Computed values

The point defect v_C in cubic diamond (C) (net magnetization 1 μB (q = +1), 0 μB (q = 0)) was studied in HSE06 (remark: the spin is unsure; may be a broken-symmetry spin state), where its configuration coordinate displacement ΔQ for the +1/0 transition equals 0.31 amu^½ Å and its largest atom displacement on changing charge state, +1/0 equals 0.03 Å. A Cl atom (bonded to Zn of the surface) of reacted AlMe2Cl (split into C2H6Al (on O) and Cl (on Zn)) on hydroxylated wurtzite ZnO(0001) surface with 5.6 OH per nm² in bridge sites (0.92 nm⁻² coverage) was studied in r²SCAN ΔSCF on r²SCAN+rVV10 geometries (remark: its lab check passed, but had no case like this; the slab has an unscreened polarization field; the slab's own field lowers the top's lines by roughly 0.2 eV against the substrate's; other products may be lower), where its Cl 2p3/2 BE (vs. E_vac of the adsorbate-free surface, one-point calibration to experiment) equals 201.56 eV. the reaction MoH2(Cp)* → MoH2* + (Cp)* on Si-terminated tetragonal MoSi2(112) was studied in optB88-vdW//rev-vdW-DF2 (remark: this method puts whole depositions too far uphill; the surface itself rearranges), where its reaction energy relative to isolated adsorbed species, without coadsorbate interactions equals 0.56 eV. Within PBEsol, Sc-substituted polar orthorhombic Hf₀.₅Zr₀.₅O₂ with Sc on 6.25% of cation sites and 1.56% of the O sites vacant to compensate it ((111) film, in-plane biaxial strain +3%, a single quasi-random Hf₁₅Zr₁₅Sc₂O₆₃ configuration) (remark: not checked against measurements) is found to have an a lattice parameter of 5.296 Å, a unit-cell edge b of 5.094 Å and a lattice parameter c of 5.115 Å.